| formula | case | theory | result |
|---|---|---|---|
| first transition state in the aqueous cleavage of the Si-Si bond of SiH2F-SiH3 (a cluster model of silicon) by HF with H3O⁺ | 3 further explicit waters, etchant at 1 mol/L, its parts already together, associative path; at this point: Si-F forms and H transfer | ωB97M-V/SMD//B3LYP-D4 | Wiberg bond order between the central Si and the leaving Si 0.97; intrinsic atomic orbital partial charge on the central silicon atom 0.90 e; leaving-silicon IAO charge 0.35 e; Wiberg bond index of the forming Si–F bond 0.22 |
| first transition state in the aqueous oxidation of the Si-Si bond of Si(OH)3-SiH2BH3⁻ (a cluster model of boron-doped silicon) by peracetic acid | 3 further explicit waters, etchant at 1 mol/L, multistep oxidation; at this point: Si-O forms | ωB97M-V/SMD//B3LYP-D4 | Wiberg bond order between the central Si and the leaving Si 0.90; intrinsic atomic orbital partial charge on the central silicon atom 1.46 e; leaving-silicon IAO charge 0.26 e; Wiberg bond index of the forming Si–O bond 0.23 |
| the second transition state in the aqueous cleavage of the Si-Si bond of Si(SiH3)F2-SiH3 (a cluster model of silicon) by OH⁻ | no further explicit waters, etchant at 1 mol/L, associative path; at this point: Si-Si breaks | ωB97M-V/SMD//B3LYP-D4 | Wiberg bond order between the central Si and the leaving Si 0.15; intrinsic atomic orbital partial charge on the central silicon atom 1.58 e; leaving-silicon IAO charge -0.28 e |
| second transition state in the aqueous cleavage of the Si-Si bond of Si(OH)3-SiH2PH2 (a cluster model of phosphorus-doped silicon) by OH⁻ | 3 further explicit waters, etchant at 1 mol/L, associative path; at this point: Si-Si breaks | ωB97M-V/SMD//B3LYP-D4 | Wiberg bond order between the central Si and the leaving Si 0.41; intrinsic atomic orbital partial charge on the central silicon atom 1.77 e; leaving-silicon IAO charge -0.09 e |
| second transition structure in the aqueous cleavage of the silicon-silicon bond of Si(SiH3)F2-SiH3 (a cluster model of silicon) by water | 4 further explicit waters, in pure water, associative path; at this point: Si-Si breaks and H transfer | ωB97M-V/SMD//B3LYP-D4 | Wiberg bond order between the central Si and the leaving Si 0.14; intrinsic atomic orbital partial charge on the central silicon atom 1.57 e; leaving-silicon IAO charge -0.25 e |
| intermediate in the aqueous oxidation of the Si-Si bond of SiF-Si at a corner of a ten-atom cage cut from silicon and capped with H, as on a (111) face (a cluster model of silicon) by H2O2 with HCl | 3 further explicit waters, etchant at 1 mol/L, its parts already together, multistep oxidation; at this point: adduct | ωB97M-V/SMD//B3LYP-D4 | Wiberg bond order between the central Si and the leaving Si 0.90; intrinsic atomic orbital partial charge on the central silicon atom 0.78 e; leaving-silicon IAO charge 0.16 e; bond order (Wiberg) of the new Si–O linkage 0.37 |
| the first transition state in the aqueous cleavage of the Si-Si bond of Si(OH)3-SiH2PH2 (a cluster model of phosphorus-doped silicon) by HF | 3 further explicit waters, etchant at 1 mol/L, associative path; at this point: Si-F forms | ωB97M-V/SMD//B3LYP-D4 | Wiberg bond order between the central Si and the leaving Si 0.88; intrinsic atomic orbital partial charge on the central silicon atom 1.54 e; leaving-silicon IAO charge 0.31 e; Wiberg bond index of the forming Si–F bond 0.20 |
| first transition state in the aqueous oxidation of the Si-Si bond of SiF3-SiH2BH3⁻ (a cluster model of boron-doped silicon) by H2O2 | 3 further explicit waters, etchant at 1 mol/L, multistep oxidation; at this point: Si-O forms and H transfer | ωB97M-V/SMD//B3LYP-D4 | Wiberg bond order between the central Si and the leaving Si 0.91; intrinsic atomic orbital partial charge on the central silicon atom 1.59 e; leaving-silicon IAO charge 0.26 e; Wiberg bond index of the forming Si–O bond 0.36 |
| TS2 for aqueous cleavage of the Si-Si bond of SiF3-SiH2OH (silicon cluster model) by HF | 3 further explicit waters, etchant at 1 mol/L, associative path; at this point: Si-Si breaks and 3 H transfers | ωB97M-V/SMD//B3LYP-D4 | Wiberg bond order between the central Si and the leaving Si 0.10; intrinsic atomic orbital partial charge on the central silicon atom 2.04 e; leaving-silicon IAO charge 0.16 e |
| the intermediate in the aqueous oxidation of the Si-Si bond of Si(SiH3)3-SiH3 (a cluster model of silicon) by H2O2 with NH3 | 3 further explicit waters, etchant at 1 mol/L, its parts already together, multistep oxidation; at this point: with the bond whole | ωB97M-V/SMD//B3LYP-D4 | Wiberg bond order between the central Si and the leaving Si 0.94; intrinsic atomic orbital partial charge on the central silicon atom -0.20 e; leaving-silicon IAO charge 0.54 e |
| second transition state in the aqueous oxidation of the Si-Si bond of Si(OH)-Si at a corner of a ten-atom cage cut from silicon and capped with H, as on a (111) face (a cluster model of silicon) by H2O2 with F⁻ | 3 further explicit waters, etchant at 1 mol/L, its parts already together, multistep oxidation; at this point: Si-O forms, Si-Si breaks, O-O breaks and H transfer | ωB97M-V/SMD//B3LYP-D4 | Wiberg bond order between the central Si and the leaving Si 0.62; intrinsic atomic orbital partial charge on the central silicon atom 0.80 e; leaving-silicon IAO charge 0.12 e |
| second transition state in the aqueous cleavage of the Si-Si bond of SiF3-SiH2PH2 (a cluster model of phosphorus-doped silicon) by F⁻ | 3 further explicit waters, etchant at 1 mol/L, associative path; at this point: Si-O forms | ωB97M-V/SMD//B3LYP-D4 | Wiberg bond order between the central Si and the leaving Si 0.85; intrinsic atomic orbital partial charge on the central silicon atom 1.68 e; leaving-silicon IAO charge 0.26 e; Wiberg bond index of the forming Si–O bond 0.14 |